First-principles data

CdSeMoO6, isolated sheet by HSE06@PBE → IP 9.66 eV
GeSSe, isolated sheet by revPBE → IP 5.79 eV
H2FeO2, isolated sheet, strained +1% along both in-plane axes by r²SCAN+rVV10 → IP 1.36 eV
ordered Hf0.75Ti0.25S2, isolated sheet, strained -1% along both in-plane axes by DFT-PBEsol → IP 6.04 eV
PtTe2, isolated sheet by AM05 → IP 4.75 eV
Sb2SeTe2, isolated sheet, uniaxial strain εxx = +1%, x ∥ shortest lattice vector by PBE+D3(BJ)+SOC (remark: doubtful) → IP 5.36 eV
ordered Mo0.25W0.75S0.5Se1.5, isolated sheet, strained -1% along both in-plane axes by HSE06@PBE (remark: doubtful) → IP 5.54 eV
ordered HfS1.5Se0.5, isolated sheet, εyy = +3%, other strain components zero, y in-plane and ⊥ shortest lattice vector by RPBE → IP 6.07 eV
SnSSe, isolated sheet by rev-vdW-DF2 (remark: doubtful) → IP 6.79 eV
TlGaSe2, isolated sheet by DFT-PBE (remark: doubtful) → IP 5.30 eV
Ba3SnO4, isolated sheet, uniaxial strain εxx = +2%, x ∥ shortest lattice vector by LAK (remark: doubtful) → IP 3.73 eV
Sn2GeS6, isolated sheet by DFT-PBE → IP 6.69 eV